First-principles data

PBE0-D3(BJ)/SMD//B3LYP-D4 gives the oxidation of the Ge–Se bond in the GeSe cluster model GeH₂(OH)-SeGeH₃ by H₂O₂ in aqueous solution (3 further explicit waters, etchant at 1 mol/L, multistep oxidation) (remark: this method missed its lab check; the change with temperature is unreliable; B3LYP-D4 and ωB97M-V disagree, so the saddle may be misplaced) a log10 of the Eyring rate per bond in s⁻¹ (80 °C, 1 mol/L of etchant) of -5.5. r²SCAN+rVV10 gives a shorted PbZr₀.₅Ti₀.₅O₃ FeCAP (P4mm phase, (001) orientation) with LaO-terminated LaNiO₃(001) on both sides (17 cation planes thick, ending in (Zr,Ti)O2, ordered alloy, cubic perovskite LaNiO3 strained to fit the film, abrupt single-domain model, at the interface that the polarization points toward) (remark: not checked against measurements; the electrode is strained by up to 5.1%) an areal density of contacts from the film's Ti to the electrode's La of 12.6 per nm², a shortest length of contacts from the film's Ti to the electrode's La of 3.75 Å, a mean length of contacts from the film's Ti to the electrode's La of 3.75 Å, an areal density of contacts from the film's Zr to the electrode's La of 12.6 per nm², a shortest length of contacts from the film's Zr to the electrode's La of 3.80 Å and a mean length of contacts from the film's Zr to the electrode's La of 3.80 Å. one-shot HSE06 on r²SCAN+rVV10 orbitals and geometries gives a polar o-phase (Pca21) Hf₀.₅Zr₀.₅O₂ (001) film with 6 layers of metal ions and vacuum on both sides (polar axis c, Hf and Zr in alternate planes, 1×2 cell, with 2 × (OH⁻ added on the positive face and H⁺ added on the negative face), doped with 1 Ce for Hf per 53 Å² cell, dopants in the middle layers) (remark: not checked against measurements; sensitive to the arrangement of H; the k-mesh can miss a band edge) an ionisation energy (polarization's positive face) of 7.59 eV, an ionisation energy (polarization's negative face) of 6.49 eV, an electron affinity (polarization's positive face) of 2.64 eV, an electron affinity (polarization's negative face) of 1.54 eV and a calculated band gap (counting any surface states) of 4.95 eV. G0W0@ωB97X-D3(BJ)//ωB97X-D3(BJ) gives gaseous Ru(cod)(CO)3 (name: tricarbonyl(1,5-cyclooctadiene)ruthenium) (remark: not checked against measurements) a binding energy of occupied level 19 (counted from the highest, with levels of like energy grouped) of 15.8 eV, a binding energy of occupied level 20 (counted from the highest, with levels of like energy grouped) of 15.9 eV, a binding energy of occupied level 21 (counted from the highest, with levels of like energy grouped) of 16.8 eV, a binding energy of occupied level 22 (counted from the highest, with levels of like energy grouped) of 17.4 eV, a binding energy of occupied level 23 (counted from the highest, with levels of like energy grouped) of 18.2 eV and a binding energy of occupied level 24 (counted from the highest, with levels of like energy grouped) of 18.5 eV. r²SCAN on HSE06 geometries predicts that the point defect Rhᵢ in α-gallium nitride (charge 0, spin 1/2, about C1 symmetry, nucleus: N with 3 Ga at 1.85 to 2.10 Å and 1 Rh at 1.92 Å, 1.92 Å from the atom with the most spin) has a net spin on the atom (in its Voronoi cell) of 0.261 electrons. transition-state theory on rev-vdW-DF2//r²SCAN+rVV10 predicts that the reaction SiH3* → SiH2* + H* (decomposition of an adsorbed fragment; the group's H moves to a surface Si atom that is three or more bonds from its site, and its Si atom bonds to a surface Si atom that is two bonds from its site) at the two atoms of one dimer (Si-SiH3 and Si-H) on otherwise clean Si(001)-2×1 with an in-plane strain of −3.0% (2.22 nm² cell) (remark: r2SCAN+rVV10 missed its lab check on barriers; a state with two lone dangling bonds may have a lower, spin-polarized form) has a log10 of the rate constant of crossing the barrier in s⁻¹ (400 °C) of 5.1, a log10 of the rate constant of crossing the barrier in s⁻¹ (600 °C) of 6.6, a log10 of the rate constant of crossing the barrier in s⁻¹ (800 °C) of 7.6 and a log10 of the rate constant of crossing the barrier in s⁻¹ (1000 °C) of 8.2. PBEsol on HSE06 geometries gives an O vacancy with added Cl (charge +1; 3.3 Å into the amorphous InGaZnO4 from the interface; nearest its centre are Cl at 0.0 Å, Zn at 2.4 Å and Ga at 2.4 Å) in a stack of amorphous SiO2 on amorphous InGaZnO4 (remark: atoms' shifts narrowly missed their lab check; one small model of the interface; includes a wider rearrangement of the stack) an initial-state O 1s binding-energy shift caused by the defect (one atom 3.1 Å from the defect's centre, the lower in value of 2 sorts there) of -0.23 eV, an initial-state O 1s binding-energy shift caused by the defect (one atom 3.1 Å from the defect's centre, the higher in value of 2 sorts there) of 0.15 eV, an initial-state Zn 2p binding-energy shift caused by the defect (one atom 3.2 Å from the defect's centre) of 0.16 eV, an initial-state Ga 2p binding-energy shift caused by the defect (one atom 3.2 Å from the defect's centre) of 0.10 eV, an initial-state O 1s binding-energy shift caused by the defect (one atom 3.2 Å from the defect's centre) of 0.12 eV and an initial-state O 1s binding-energy shift caused by the defect (one atom 3.3 Å from the defect's centre, the lower in value of 2 sorts there) of 0.23 eV. PBEsol on HSE06 geometries predicts that the C_O–Ga_Al complex in alpha-alumina (charge 0, spin 1, about C1 symmetry, nucleus: O with 4 Al at 1.86 to 1.99 Å, 2.73 Å from the atom with the most spin, mean of 2 alike) has an isotropic ¹⁷O hyperfine coupling a of -11.1 MHz, an axial ¹⁷O hyperfine coupling b (A∥ = a + 2b) of -3.72 MHz, a quadrupole coupling eQVzz/h of ¹⁷O of 2.10 MHz and a net spin on the atom (in its Voronoi cell) of 0.048 electrons. rev-vdW-DF2 gives the band of the antisymmetric Hf-Cl stretch of Cl bonded to Hf (mixed with the antisymmetric In-O stretch of O bonded to Hf and three In; the higher in wavenumber of 2 such; one mode per cell) at the reacting site after the step O-H* + HfCl4 → O-HfCl3* + HCl on hydroxylated bixbyite-phase In₂O₃(111) with 3.4 × 10¹⁴ bridging OH per cm² (1.8 nm² cell) (remark: such values missed their lab check in r2SCAN+rVV10; noisy force constants; the product may have lower forms; less sure, as it couples to atoms that were held) a harmonic wavenumber of 360 cm-1. PBEsol on r²SCAN geometries predicts that Ga on Nb's site in amorphous NbN (mean over sites) (remark: not checked against measurements; a learned potential made the glass; some hops end in hardly any well; some hops differ from the host atom's; only 2 sites gave a value; sites were chosen for an easy hop of the host's atom) has an activation energy of the vacancy hop relative to Nb's own (barrier difference less binding) of -1.37 eV. ωB97M-V//ωB97X-D3(BJ) gives gaseous BMe2(CH2Ph) (name: (benzyl)dimethylborane) (remark: not checked against measurements; the ion is at best metastable) an adiabatic electron affinity (the anion is rearranged) of -0.46 eV and an anion vertical detachment energy (the anion is rearranged) of 0.52 eV. LAK on r²SCAN geometries predicts that a Ga atom (bonded to 4 O; to 5 O without the defect; 3.18 Å from the defect) at interstitial H (charge -1; as H on metal; nearest metals Zn at 1.7 Å, Ga at 1.7 Å, Zn at 2.6 Å, Ga at 3.2 Å and In at 3.3 Å) in amorphous In-Ga-Zn oxide (In:Ga:Zn = 1:1:2) (remark: such values missed their lab check; a learned potential made the glass; usually not the lowest form at this charge; includes a lasting rearrangement of the glass) has a quadrupole coupling C_Q of ⁷¹Ga of 15.7 MHz. optB86b-vdW on r²SCAN geometries predicts that Be diffusion via vacancies in titanium diboride [P6/mmm] (on Ti's site, paired with a vacancy of Ti) (remark: not checked against measurements; may not be converged with the cell's size) has a solute-vacancy binding energy (positive if they attract) of -0.01 eV. ωB97M-V/C-PCM//B3LYP-D4 predicts that aqueous-phase HF₂⁻ attack cleaving the W–N linkage of the WO₂(OH)-NHWO₂OH cluster representing an oxidized tungsten nitride surface (3 further explicit waters, etchant at 1 mol/L, a path on which the metal first binds the new group) (remark: this method missed its lab check; includes the metal's uptake of water; the metal may hold too few waters; forms with a further bridge, which can be much lower, were left out) has a Gibbs energy of the reactant complex relative to the separated reactants (25 °C) of -88.2 kJ/mol, a Gibbs energy of the first transition state relative to the separated reactants (W-F forms and H transfer, 25 °C) of -72.2 kJ/mol, a Gibbs energy of the intermediate relative to the separated reactants (with the bond whole and a new group other than water on the metal, 25 °C) of -132.3 kJ/mol, a Gibbs energy of the second transition state relative to the separated reactants (W-N breaks, 25 °C) of -96.9 kJ/mol and a Gibbs energy of the product complex relative to the separated reactants (25 °C) of -214.8 kJ/mol. r²SCAN gives CoAl [Pm-3m] (in biaxial tension in (100), equal strains in the plane, free along its normal) (remark: not checked against measurements; run without spin, though a magnetic state lies lower at the highest stress; approximate; only a few wavevectors were tested) a true stress at the first instability (an elastic one) of 18.8 GPa and an engineering biaxial strain at the first instability of 5.8 %. r²SCAN+rVV10//rev-vdW-DF2 gives CH₂CNH(a) → CHCNH(a) + H(a) on the Pt(111) facet (remark: not checked against measurements) a reaction energy (each species adsorbed separately) of 0.07 eV.